Simulation summary

Task: estimate the EAM (force field) result for Ag$_4$Cu$_3$Al (space group Pmm2) (+2% biaxial strain in the (100) plane).
Answer: energy relative to the unstrained structure 6.478 meV per atom and ⟨σ$_∥$⟩ (tension positive) 3.370 GPa

Q: What does PET-OMAD-S (machine-learned potential) give for Li$_2$AuGe (space group F$\bar{4}$3m) (+1.6% uniaxial strain along [001], other dimensions held)?
A: The energy relative to the unstrained structure is 0.936 meV per atom and the uniaxial tensile stress (negative in compression) is 1.261 GPa.